Calculated properties

crystal & case & method & remark & potential energy (relative to the slab at rest and the projectile far away) [eV] \\
\hline
CH3-functionalized amorphous SiO2 (4.1 Si-CH3 per nm²) & one impact of a neutral 15 eV Ar atom, normal incidence, aimed at a point 0.1 Å from the middle of the widest gap between the top atoms, trajectory passing 1.83 Å from an O atom 1.7 Å below the top and 1.53 Å from an O atom 2.5 Å below the top, slab at 0 K, at peak force on the projectile & PBEsol on r2SCAN geometries & not checked against measurements; one trajectory, not a mean; a learned potential made the glass & 6.78 \\
amorphous Si3N4 bearing fluorine and NH in a rearranged geometry & one impact of a neutral 5 eV H atom, normal incidence, b(H) = 1.77 Å and b(N) = 1.30 Å, with H 0.7 Å above the top and N at it, T_s = 0 K, taken at maximum projectile force & RPBE on r2SCAN geometries & not checked against measurements; one trajectory, not a mean; a learned potential made the glass & 3.46 \\
Si(100)-(2×1), with one Br on each dimer atom & one impact of a neutral 25 eV Ne atom, incident along the normal, on a line that passes 0.93 Å from Br 2.1 Å above the top and 0.70 Å from Si at the top, slab at 0 K, at the moment of the greatest force on the projectile & r2SCAN+rVV10 on r2SCAN geometries & not checked against measurements; one trajectory, not a mean & 12.46 \\
Mo(110)(2×1)-O at half-monolayer coverage, threefold-hollow sites & one impact of a neutral 15 eV Ar atom, normal incidence, aimed at a point 0.1 Å from the middle of the widest gap between the top atoms, trajectory passing 1.57 Å from a Mo atom 0.1 Å below the top and 1.60 Å from a Mo atom 0.1 Å below the top, slab at 0 K, at peak force on the projectile & RPBE on r2SCAN geometries & not checked against measurements; one trajectory, not a mean & 11.15 \\
pristine (-111) facet of m-HfO2 & one impact of a neutral 50 eV Ar atom, angle of incidence 30° (normal = 0°), 0.55 Å from Hf 1.2 Å below the top and 1.68 Å from O 0.6 Å below the top, 0 K, frame of highest force on the projectile & PBEsol on r2SCAN geometries & not checked against measurements; one trajectory, not a mean & 35.92 \\
unterminated amorphous Al2O3 & one impact of a neutral 25 eV Ar atom, impacting along the normal, in-plane distances 0.79 Å from O (0.6 Å below the top) and 0.88 Å from Al (1.2 Å below the top), at 0 K, when the force on the projectile peaks & RPBE on r2SCAN geometries & not checked against measurements; one trajectory, not a mean; a learned potential made the glass & 14.43 \\